First-principles data

SrPd8Cu4 [No. 139] by Meep, on r2SCAN => polarization extinction ratio (PER) of the wire grid at 365 nm 27.2 dB, TM transmittance of the wire-grid polarizer at 365 nm 66 %